DFT results

| compound | symmetry | case | theory | work function φ [eV] |
|---|---|---|---|---|
| HfMoGe | Pnma | (100) surface, 13.9 Å film | r²SCAN | 3.23 |